Simulation summary

BaB2GeO6 (space group R-3), +1.5% uniaxial strain along [0001], other dimensions held by DD-RSH-CAM → calculated bandgap 8.39 eV
RbCdInBr6 (space group No. 149) by hybrid DFT (HSE06) → calculated bandgap 3.86 eV
BaSe2S (space group No. 113), uniaxial strain ∥ [100]: -2% by DFT (r2SCAN) → calculated bandgap 1.21 eV
In3NAs2 (space group No. 44) by HISS → calculated bandgap 0.00 eV
K2TeBr4 (space group I4/mmm) by DFT (r2SCAN) → calculated bandgap 1.97 eV
germanium dioxide (space group No. 33) by AM05 → calculated bandgap 3.31 eV [lab value: GeO2 (rutile, P42/mnm): band gap = 4.6 eV]
Sc2Se2Te (space group No. 160) by rVV10 → calculated bandgap 0.42 eV
Na2GeN2 (space group No. 139), (100)-plane biaxial strain: +1.5% by HSEsol → calculated bandgap 1.35 eV
ScInN2 (space group No. 59), uniaxial strain ∥ [001]: -3% by OFR2 → calculated bandgap 1.94 eV
K2Na2SiO4 (space group No. 12) by r2SCAN-L → calculated bandgap 0.74 eV
KAuS2 (space group Pmmm) by TPSS → calculated bandgap 0.46 eV
GaBNAs (space group No. 187), under 0.5 GPa by PBE0 → calculated bandgap 1.11 eV
Mg5Zn2O7 (space group I4/mmm) by DFT (r2SCAN) → calculated bandgap 3.25 eV
Al6WO12 (space group No. 148) by hybrid DFT (HSE06) → calculated bandgap 4.61 eV
AgGeSeS2 (space group No. 12), ε_biax = +3% in the (001) plane, all other strains zero by v2-sregTM → calculated bandgap 0.00 eV
SnIn2S2Te2 (space group No. 160) by vdW-DF-cx → calculated bandgap 0.00 eV
Y3PS2 (space group No. 164) by PBEsol+SOC → calculated bandgap 0.00 eV
MgZn3Se3Te (space group No. 160) by GW (G0W0@r2SCAN) → calculated bandgap 2.02 eV
Ni2TaAl3 (space group No. 65) by hybrid DFT (HSE06) → calculated bandgap 0.00 eV
Zr3Te4 (space group No. 166) by vdW-DF-C09 → calculated bandgap 0.00 eV
In2AlGaTe4 (space group No. 1) by WC → calculated bandgap 0.00 eV
Zr2MgIn (space group No. 139) by hybrid DFT (HSE06) → calculated bandgap 0.00 eV
Ti2PtAl3 (space group No. 166) by hybrid DFT (HSE06) → calculated bandgap 0.00 eV
silicon diselenide (space group No. 164) by vdW-DF-C09 → calculated bandgap 0.46 eV [lab value: SiSe2 (phase not stated): band gap = 2.4 eV]